Simulation summary

r²SCAN+U predicts that Y2MnPdO6 in P21/c (at 300 K) has a cubic forces at classical thermal displacements percent of harmonic of 16, a four phonon percent of heat carrying phonons scattering of 7 and a tunnelling percent of conductivity of 10.
r²SCAN+rVV10 predicts that CsICl2 in R-3m has a vibrational free energy (50 K) of 18 meV/atom, a vibrational free energy (100 K) of 9 meV/atom, a vibrational free energy (200 K) of -24 meV/atom, a vibrational free energy (298 K) of -67 meV/atom, a vibrational free energy (600 K) of -246 meV/atom and a vibrational free energy (1000 K) of -543 meV/atom.